Crystal & Symmetry & Functional & Result \\
\hline
AgCu2TeSe & P21/m & DFT-r2SCAN & unscreened free-electron (Drude) plasma energy 3.13 eV; smallest eigenvalue of the unscreened plasma frequency tensor 1.43 eV; lowest bulk plasmon energy 1.79 eV; transparency window width above the plasmon energy 0.00 eV; solar absorptance of an opaque sample 61 %; luminous transmittance of a 10 nm thick film 73 % \\
AsGaPd$_{3}$ & Pmc2$_{1}$ & DFT-r2SCAN & unscreened free-electron (Drude) plasma energy 4.10 eV; smallest eigenvalue of the unscreened plasma frequency tensor 3.12 eV; negative of the ratio of the real to the imaginary part of the permittivity at 633 nm 0.21; solar absorptance of an opaque sample 38 %; luminous transmittance of a 10 nm thick film 25 %; hyperbolic bandwidth 0.00 eV \\
La4W3N10 & I4/mmm & DFT-r2SCAN & unscreened free-electron (Drude) plasma energy 1.57 eV; smallest eigenvalue of the unscreened plasma frequency tensor 0.46 eV; lowest bulk plasmon energy 13.08 eV; solar absorptance of an opaque sample 62 %; luminous transmittance of a 10 nm thick film 40 %; hyperbolic bandwidth 0.00 eV \\
CaMg$_{9}$Pd$_{3}$ & C2/m & DFT-r2SCAN & unscreened free-electron (Drude) plasma energy 4.97 eV; smallest eigenvalue of the unscreened plasma frequency tensor 4.21 eV; lowest bulk plasmon energy 10.25 eV; negative of the ratio of the real to the imaginary part of the permittivity at 633 nm 2.0; solar absorptance of an opaque sample 21 %; luminous transmittance of a 10 nm thick film 41 % \\